Calculated properties

Hf₂GaAl₃ (R3̄m), Hf_Ga⁰, 24 atoms per supercell
functional: rev-vdW-DF2
average DOS within approximately ±0.4 eV of the Fermi level: 0.479 states/eV per atom

Mg₅Ag₄Cu (P4/mmm), V_Ag⁰ (8-fold site), 40 atoms per supercell
functional: DFT-LDA
average DOS within approximately ±0.4 eV of the Fermi level: 0.293 states/eV per atom

Au₂Ag (I4₁/amd), Auᵢ⁰, 24 atoms per supercell
functional: HSE03
average DOS within approximately ±0.4 eV of the Fermi level: 0.241 states/eV per atom

La₅IrGa₂ (Pbam)
functional: r2SCAN meta-GGA
average DOS within approximately ±0.4 eV of the Fermi level: 0.982 states/eV per atom

Fe6Co5Ni (P-3m1)
functional: DFT (PBEsol)
average DOS within approximately ±0.4 eV of the Fermi level: 0.954 states/eV per atom
spin polarisation near the Fermi level: -66.97 %
maximum local spin moment: 2.753 Bohr magnetons

Ni₅Cu₃In₄ (P3m1)
functional: DFT-LDA
average DOS within approximately ±0.4 eV of the Fermi level: 0.558 states/eV per atom

HfSe₄ (P4/mcc)
functional: HISS
average DOS within approximately ±0.4 eV of the Fermi level: 0.071 states/eV per atom

Ta₃NbV₂C₆ (P4mm), Ti_V (site 1 of 2), substituted fraction x = 1/8
functional: r2SCAN+SOC
average DOS within approximately ±0.4 eV of the Fermi level: 0.392 states/eV per atom

BaHg2 (Imma), Zn substituting for Hg, 1 in 16
functional: r2SCAN meta-GGA
average DOS within approximately ±0.4 eV of the Fermi level: 0.714 states/eV per atom

Cu₃Al (I4/mmm)
functional: HSE06 hybrid DFT
average DOS within approximately ±0.4 eV of the Fermi level: 0.245 states/eV per atom

HfCuAl₂ (P4/mmm)
functional: HISS
average DOS within approximately ±0.4 eV of the Fermi level: 0.264 states/eV per atom

SrNi2Zn3 (P6/mmm), Pt substituting for Ni, 1 in 12
functional: mBEEF
average DOS within approximately ±0.4 eV of the Fermi level: 0.462 states/eV per atom

Sr₂SnBiO₆ (Fm3̄m)
functional: AM05
average DOS within approximately ±0.4 eV of the Fermi level: 0.105 states/eV per atom

NiAl₂B₂ (P4/mbm)
functional: HSE06 hybrid DFT
average DOS within approximately ±0.4 eV of the Fermi level: 0.204 states/eV per atom

Zr₅Pb₃As (P6₃/mcm), V_Zr⁰ (8-fold site), 36 atoms per supercell
functional: HSE06 hybrid DFT
average DOS within approximately ±0.4 eV of the Fermi level: 0.464 states/eV per atom

YRu₂GeC (Cmcm)
functional: r2SCAN+D3(BJ)+SOC
average DOS within approximately ±0.4 eV of the Fermi level: 0.568 states/eV per atom

Cr3Ge (Pm-3n), Sb substituting for Ge, 1 in 8
functional: OFR2
average DOS within approximately ±0.4 eV of the Fermi level: 0.797 states/eV per atom

Zr₂V₃Al (R3̄m), neutral vanadium antisite on the Al site, 24 atoms per supercell
functional: LAK
average DOS within approximately ±0.4 eV of the Fermi level: 1.344 states/eV per atom

ScRhAu2 (I-4m2), Cu substituting for Au (site 2 of 2), 1 in 16
functional: HSE06 hybrid DFT
average DOS within approximately ±0.4 eV of the Fermi level: 0.315 states/eV per atom

Y5As3 (P63/mcm), Sr substituting for Y (15-fold site), 1 in 20
functional: DFT (PBEsol)
average DOS within approximately ±0.4 eV of the Fermi level: 0.732 states/eV per atom

V₅RuSi₂ (P4̄m2)
functional: r2SCAN+rVV10
average DOS within approximately ±0.4 eV of the Fermi level: 0.546 states/eV per atom

BaPd2Al3 (P6/mmm)
functional: r2SCAN meta-GGA
average DOS within approximately ±0.4 eV of the Fermi level: 0.594 states/eV per atom

MnFe₄Co₂ (R3m)
functional: r2SCAN meta-GGA
average DOS within approximately ±0.4 eV of the Fermi level: 0.791 states/eV per atom
spin polarisation near the Fermi level: -60.64 %
maximum local spin moment: 3.405 Bohr magnetons

Ag₅Se (P6̄2m), P_Se, substituted fraction x = 1/6
functional: r2SCAN meta-GGA
average DOS within approximately ±0.4 eV of the Fermi level: 0.198 states/eV per atom

Ti₂Sn (P6₃/mmc), Nb_Ti (14-fold site), substituted fraction x = 1/24
functional: r2SCAN+SOC
average DOS within approximately ±0.4 eV of the Fermi level: 0.801 states/eV per atom

ZrNi₂P₂ (I4/mmm), Sc_Zr, substituted fraction x = 1/5
functional: DFT (PBEsol)
average DOS within approximately ±0.4 eV of the Fermi level: 0.353 states/eV per atom

Fe3As (Pm-3n), Al substituting for As, 1 in 8
functional: r2SCAN meta-GGA
average DOS within approximately ±0.4 eV of the Fermi level: 0.480 states/eV per atom
spin polarisation near the Fermi level: -42.27 %
maximum local spin moment: 2.784 Bohr magnetons

Ti₆Rh₇Al₁₆ (Fm3̄m)
functional: r2SCAN meta-GGA
average DOS within approximately ±0.4 eV of the Fermi level: 0.533 states/eV per atom

zirconium tritelluride (P2₁/m), Hf_Zr, substituted fraction x = 1/8
functional: r2SCAN+D3(BJ)+SOC
remark: doubtful
average DOS within approximately ±0.4 eV of the Fermi level: 0.276 states/eV per atom

V₃SeS₃ (Cm)
functional: MS-PBEl
average DOS within approximately ±0.4 eV of the Fermi level: 0.435 states/eV per atom
spin polarisation near the Fermi level: 72.09 %
maximum local spin moment: 2.251 Bohr magnetons

Nb8BC3 (C2/m)
functional: DFT (PBEsol)
average DOS within approximately ±0.4 eV of the Fermi level: 0.549 states/eV per atom
Nb₂C–Nb₂B mixing energy (Pnnm endmembers as reference): -6.420 meV per atom

VMo2NbSe8 (P-6m2)
functional: r2SCAN+rVV10
average DOS within approximately ±0.4 eV of the Fermi level: 0.287 states/eV per atom
spin polarisation near the Fermi level: 0.50 %
maximum local spin moment: 1.133 Bohr magnetons